Calculated properties

orthorhombic Ca2In (space group Pnma) | DFT (PBEsol) | D(E) averaged from about 0.4 eV below to about 0.4 eV above E_F: 0.795 states/eV per atom
Y4CNSe2 (space group P2/m), neutral Y interstitial, 32-atom cell | SOGGA | D(E) averaged from about 0.4 eV below to about 0.4 eV above E_F: 0.303 states/eV per atom
Ti5Te4 (space group I4/m), Co substituting for Ti (12-fold site), 20% Co | DFT-LDA | D(E) averaged from about 0.4 eV below to about 0.4 eV above E_F: 0.832 states/eV per atom | spin polarization near E_F: -10.50 % | net spin magnetization integrated over the cell: 0.719 μ_B | largest atomic spin magnetic moment: 0.733 μ_B
monoclinic Sc6P3As2Sb (space group C2/m), neutral P vacancy defect (site 2 of 2), 36 atoms per supercell | HSE06 hybrid DFT | D(E) averaged from about 0.4 eV below to about 0.4 eV above E_F: 0.158 states/eV per atom
tetragonal Sc2RuZn4 (space group P4/nmm), Zn-site Ga, substituted fraction x = 1/16 | DFT (PBEsol) | D(E) averaged from about 0.4 eV below to about 0.4 eV above E_F: 0.327 states/eV per atom
V2TaNbO8 (space group Cmm2), neutral Nb-on-V antisite (site 2 of 2), 24-atom cell | r2SCAN meta-GGA | D(E) averaged from about 0.4 eV below to about 0.4 eV above E_F: 0.268 states/eV per atom | spin polarization near E_F: 71.42 % | net spin magnetization integrated over the cell: 8.001 μ_B | largest atomic spin magnetic moment: 2.228 μ_B
tetragonal Ru2InSn (space group P4/mmm), neutral Sn vacancy defect, 32 atoms per supercell | HSE06 hybrid DFT | D(E) averaged from about 0.4 eV below to about 0.4 eV above E_F: 0.464 states/eV per atom
Mo2W2ReS9Te (space group Cm) | r2SCAN meta-GGA | D(E) averaged from about 0.4 eV below to about 0.4 eV above E_F: 0.296 states/eV per atom | spin polarization near E_F: 18.00 % | largest atomic spin magnetic moment: 0.533 μ_B
tetragonal SrPd2ZnGa (space group I-4m2), neutral Zn vacancy defect, 25 atoms per supercell | DFT (PBEsol) | D(E) averaged from about 0.4 eV below to about 0.4 eV above E_F: 0.446 states/eV per atom
monoclinic Pd3NiSi2Ge2 (space group Pm) | r2SCAN meta-GGA | D(E) averaged from about 0.4 eV below to about 0.4 eV above E_F: 0.289 states/eV per atom | formation energy referenced to the Pm phases of Pd3NiGe4 and Pd3NiSi4: 12.89 meV/atom
tetragonal IrCo14Pt (space group P4/mmm), neutral Co vacancy defect (site 2 of 5), 32 atoms per supercell | DFT (PBEsol) | D(E) averaged from about 0.4 eV below to about 0.4 eV above E_F: 1.268 states/eV per atom | spin polarization near E_F: -46.71 % | net spin magnetization integrated over the cell: 46.08 μ_B | largest atomic spin magnetic moment: 1.747 μ_B
hexagonal Zr4C2SbAs (space group P-6m2), As-site Pb, substituted fraction x = 1/4 | optB88-vdW | D(E) averaged from about 0.4 eV below to about 0.4 eV above E_F: 0.479 states/eV per atom